Simulation summary

Compound	Space group	Case	Functional	Remark	Result
α-quartz silica	-	As-C pair (As_Si–C_Si), in the q = +1 charge state	r2SCAN	-	Bader effective charge of an individual Si atom at a distance of 4.9 Å from the defect center 3.23 e
tungsten	Im-3m	shear plane (112), shear direction [11-1], remaining stresses zero	PBEsol	the same calculation in r2SCAN missed its lab check; in r2SCAN an instability sets in before the peak	theoretical shear strength at the first true-stress peak 27.3 GPa
unsupported 3-cation-layer (111) slab cleaved from ferroelectric o-ZrO2 (Pca21)	-	polar axis ∥ c, H2O adsorbed on both sides (4 per side per 46 Å² cell), the positive side losing 1 H⁺ per cell to the negative side	r2SCAN+rVV10	not checked against measurements; some molecules are loosely bound and turn easily; sensitive to the arrangement of H	electron potential energy in vacuum outside the positive polar surface minus that outside the negative one 0.59 eV; IP − IP_bare (each from the bulk valence band edge and averaged over both faces) -1.49 eV
6-atom Mo cluster on hydroxylated monoclinic HfO2(-111), with 2.3 terminal OH and 2.3 bridging OH per nm²	-	most stable three-dimensional or standing geometry	r2SCAN+rVV10	-	shortest Mo-Mo distance in the cluster 2.24 Å; d_min to surface O 2.07 Å; cluster net charge from Bader analysis 0.56 e; ms of the cluster (Hirshfeld, net) 0.0 Bohr magnetons; adhesion energy relative to the free cluster frozen in its supported geometry (positive = bound) 6.32 eV